- CrSe2 (space group R3m), at 600 K: r2SCAN+rVV10 cubic anharmonic force as a percentage of the harmonic force at classical thermal displacements 23, four-phonon share of heat-carrying phonon scattering in per cent 7, off-diagonal contribution to lattice thermal conductivity in percent 0.00
- gallium selenite (space group P6₃/m, hexagonal), temp. 300 K: r2SCAN cubic anharmonic force as a percentage of the harmonic force at classical thermal displacements 14, four-phonon share of heat-carrying phonon scattering in per cent 7, off-diagonal contribution to lattice thermal conductivity in percent 6
- Ba₂Bi₂Sr (space group P3̄m1, trigonal), temp. 600 K: r2SCAN+rVV10 cubic anharmonic force as a percentage of the harmonic force at classical thermal displacements 29, four-phonon share of heat-carrying phonon scattering in per cent 17, off-diagonal contribution to lattice thermal conductivity in percent 20
- Bi₂CaMn₂ (space group P3̄m1, trigonal), temp. 300 K: r2SCAN+rVV10 cubic anharmonic force as a percentage of the harmonic force at classical thermal displacements 24, four-phonon share of heat-carrying phonon scattering in per cent 19, off-diagonal contribution to lattice thermal conductivity in percent 1
- CrKS₄Sn (space group Pm, monoclinic), temp. 600 K: r2SCAN cubic anharmonic force as a percentage of the harmonic force at classical thermal displacements 24, four-phonon share of heat-carrying phonon scattering in per cent 18, off-diagonal contribution to lattice thermal conductivity in percent 12
- delta-Al₃Pd₂ (space group P3̄m1, trigonal), temp. 600 K: r2SCAN cubic anharmonic force as a percentage of the harmonic force at classical thermal displacements 25, four-phonon share of heat-carrying phonon scattering in per cent 9, off-diagonal contribution to lattice thermal conductivity in percent 3
- Ba3(PSe4)(PO4) (space group P-1), at 300 K: r2SCAN cubic anharmonic force as a percentage of the harmonic force at classical thermal displacements 15, four-phonon share of heat-carrying phonon scattering in per cent 17, off-diagonal contribution to lattice thermal conductivity in percent 46
- Ba₃PtS₂ (space group Immm, orthorhombic), temp. 600 K: r2SCAN+rVV10 cubic anharmonic force as a percentage of the harmonic force at classical thermal displacements 28, four-phonon share of heat-carrying phonon scattering in per cent 15, off-diagonal contribution to lattice thermal conductivity in percent 6